formula, symmetry, system, method, result, experiment
TcAu2Tl5, I4/mcm, -, r2SCAN, volumetric mass density 13.03 g/cm^3; energy relative to the most stable decomposition products 317 meV/atom; E_coh per atom 2.67 eV per atom; density of states at the Fermi level 0.39 per eV per atom, -
barium iodide (BaI2), Fm-3m, -, r2SCAN, volumetric mass density 4.51 g/cm^3; energy relative to the most stable decomposition products 10 meV/atom; E_coh per atom 3.60 eV per atom, "BaI2 (Pnma): cohesive energy 237 kcal/mol; BaI2 (orthorhombic, Pnma): density 5.15 g/cm³ (298 K)"
Th5CdGe4, R3m, -, r2SCAN+rVV10, volumetric mass density 9.00 g/cm^3; E_coh per atom 5.58 eV per atom; density of states at the Fermi level 0.496 per eV per atom, -
CsRbSrSi4, P213, -, r2SCAN, volumetric mass density 3.06 g/cm^3; energy relative to the most stable decomposition products 30 meV/atom; E_coh per atom 3.36 eV per atom, -
BiSeO2, P1, -, r2SCAN+rVV10, volumetric mass density 7.36 g/cm^3; energy relative to the most stable decomposition products 24 meV/atom; E_coh per atom 3.78 eV per atom, -
NiRuTaO6, Pmmm, -, r2SCAN+U, volumetric mass density 7.39 g/cm^3; energy relative to the most stable decomposition products 21 meV/atom, -
Cr5B4, P6/mmm, -, r2SCAN, volumetric mass density 6.45 g/cm^3; energy relative to the most stable decomposition products 70 meV/atom; E_coh per atom 5.00 eV per atom; density of states at the Fermi level 0.40 per eV per atom, -
NiPd3Cu2, P4/mmm, -, r2SCAN, volumetric mass density 10.63 g/cm^3, -
Zr2Mn3Al, R-3m, -, r2SCAN, volumetric mass density 6.11 g/cm^3; energy relative to the most stable decomposition products 23 meV/atom; E_coh per atom 4.40 eV per atom; density of states at the Fermi level 0.75 per eV per atom, -
InTaF3, P-1, -, r2SCAN, volumetric mass density 6.01 g/cm^3; energy relative to the most stable decomposition products 66 meV/atom; E_coh per atom 5.04 eV per atom; density of states at the Fermi level 0.15 per eV per atom, -
HgBrF2, P21/c, -, r2SCAN, volumetric mass density 5.91 g/cm^3; energy relative to the most stable decomposition products 100 meV/atom; E_coh per atom 2.00 eV per atom, -
Sr4SnO5, P21, -, r2SCAN, volumetric mass density 5.31 g/cm^3; energy relative to the most stable decomposition products 46 meV/atom; E_coh per atom 5.13 eV per atom, -
CdBe2O3, Pbcn, -, r2SCAN, volumetric mass density 5.46 g/cm^3; energy relative to the most stable decomposition products 65 meV/atom; E_coh per atom 5.20 eV per atom, -
NiTeO4, I41md, -, r2SCAN+U, volumetric mass density 6.33 g/cm^3; energy relative to the most stable decomposition products 35 meV/atom, -
Au2RuO6, I4/mmm, -, r2SCAN, volumetric mass density 8.44 g/cm^3; energy relative to the most stable decomposition products 112 meV/atom; E_coh per atom 3.72 eV per atom, -
BaMoO3, P63/mmc, -, r2SCAN, volumetric mass density 6.85 g/cm^3; energy relative to the most stable decomposition products 20 meV/atom; E_coh per atom 5.86 eV per atom; density of states at the Fermi level 0.28 per eV per atom, "BaMoO3 (perovskite type, Pm-3m): density 7.079 g/cm³ (X-ray cell volume)"
CoTa2O7, C2/m, -, r2SCAN+U+rVV10, volumetric mass density 7.06 g/cm^3; energy relative to the most stable decomposition products 70 meV/atom, -
Y2Si5, C2/m, -, r2SCAN, volumetric mass density 3.60 g/cm^3; energy relative to the most stable decomposition products 188 meV/atom; E_coh per atom 4.88 eV per atom; density of states at the Fermi level 0.33 per eV per atom, -
silicon telluride (Si2Te3), C2/c, -, r2SCAN, volumetric mass density 4.11 g/cm^3; energy relative to the most stable decomposition products 9 meV/atom; E_coh per atom 3.34 eV per atom, "Si2Te3 (hexagonal, P-31c): density 4.53 g/cm³ (X-ray)"
Sr2Sc2O5, C2/m, -, r2SCAN, volumetric mass density 4.32 g/cm^3; energy relative to the most stable decomposition products 92 meV/atom; E_coh per atom 6.27 eV per atom, -
Ti2SiO6, P-1, -, r2SCAN, volumetric mass density 3.73 g/cm^3; energy relative to the most stable decomposition products 80 meV/atom; E_coh per atom 6.60 eV per atom, -
Ga2TiO2, P-1, -, r2SCAN, volumetric mass density 5.10 g/cm^3; energy relative to the most stable decomposition products 70 meV/atom; E_coh per atom 5.14 eV per atom; density of states at the Fermi level 0.20 per eV per atom, -
BaW4O12, Im-3m, -, r2SCAN, volumetric mass density 7.68 g/cm^3; energy relative to the most stable decomposition products 50 meV/atom; E_coh per atom 6.45 eV per atom; density of states at the Fermi level 0.16 per eV per atom, -
Rh7IrAl8, R3m, -, r2SCAN, volumetric mass density 8.58 g/cm^3; energy relative to the most stable decomposition products 263 meV/atom; E_coh per atom 5.51 eV per atom; density of states at the Fermi level 0.46 per eV per atom, -
Sb4As2Te3, Cm, spin-restricted, r2SCAN+rVV10, volumetric mass density 6.36 g/cm^3; E_coh per atom 2.83 eV per atom; density of states at the Fermi level 0.048 per eV per atom, -
SrNbVO6, P212121, -, r2SCAN+rVV10, volumetric mass density 4.87 g/cm^3; energy relative to the most stable decomposition products 27 meV/atom; E_coh per atom 6.41 eV per atom, -
AuGaZrO4, P-1, -, r2SCAN, volumetric mass density 6.83 g/cm^3; energy relative to the most stable decomposition products 119 meV/atom; E_coh per atom 5.58 eV per atom, -
MgNiFeRuO6, R3, -, r2SCAN+U, volumetric mass density 5.47 g/cm^3, -
MnMo2O7, C2/c, -, r2SCAN, volumetric mass density 3.75 g/cm^3; energy relative to the most stable decomposition products 74 meV/atom; E_coh per atom 5.49 eV per atom, -
CaPd5C3, P-3m1, -, r2SCAN, volumetric mass density 7.47 g/cm^3; energy relative to the most stable decomposition products 233 meV/atom; E_coh per atom 5.07 eV per atom; density of states at the Fermi level 0.64 per eV per atom, -
Ba2TiSiP4, F222, -, r2SCAN, volumetric mass density 3.70 g/cm^3; energy relative to the most stable decomposition products 148 meV/atom; E_coh per atom 4.32 eV per atom, -
AuF4, P21/c, -, r2SCAN+rVV10, volumetric mass density 6.94 g/cm^3; energy relative to the most stable decomposition products 55 meV/atom; E_coh per atom 2.46 eV per atom, -